At the r²SCAN ΔSCF on r²SCAN+rVV10 geometries level, a surface Hf atom (bonded to 6 O, and to O of the adsorbate; 1.3 Å below the adsorbate-free surface's top heavy atom) beside intact adsorbed H2O on bare, unpassivated (-111) surface of the monoclinic polymorph of HfO2 (adsorbed at a surface density of 0.76 × 10¹⁴ per cm²) (remark: its lab check passed, but had no case like this; at best metastable, as a reacted form is lower; less sure for a transition metal in a compound) shows a Hf 4f7/2 binding energy shift relative to the substrate peak of 0.09 eV, an initial-state component of the Hf 4f7/2 binding energy shift with respect to the substrate line of -0.04 eV and a final-state contribution to the Hf 4f7/2 core-level shift relative to the substrate peak of 0.13 eV.